First-principles data

[DFT-PBEsol] GaInAsSb (R3m), (11-20) surface, 6.6 Å film: ionization potential (IP) = 4.71 eV
[r2SCAN+D4] In3Se2S, sheet (remark: doubtful): ionization potential (IP) = 6.30 eV